derived from displacements and Berry phases for the dielectric response (r2SCAN+U) gives FeSmO3 (R3c) a mean frequency of the polar vibrations of 146 cm⁻¹.
derived from displacements and Berry phases for the dielectric response (r2SCAN+U) predicts that TiCuGd2O6 (P21/c) has a mean frequency of the polar vibrations of 195 cm⁻¹.
derived from displacements and Berry phases for the dielectric response (r2SCAN) predicts that ordered Ba0.25Sr0.75MnO3 (R-3m) has a mean frequency of the polar vibrations of 104 cm⁻¹.
derived from displacements and Berry phases for the dielectric response (r2SCAN+U) gives TiCuGdLaO6 (P21) a mean frequency of the polar vibrations of 157 cm⁻¹.
derived from displacements and Berry phases for the dielectric response (r2SCAN) predicts that Gd2O3 (C2/m) has a mean frequency of the polar vibrations of 129 cm⁻¹.
derived from displacements and Berry phases for the dielectric response (r2SCAN+U) predicts that NaGdFe2Ti4O12 (P42mc) has a mean frequency of the polar vibrations of 140 cm⁻¹.
derived from displacements and Berry phases for the dielectric response (r2SCAN+U) gives FeYO3 (P63cm) a mean frequency of the polar vibrations of 307 cm⁻¹.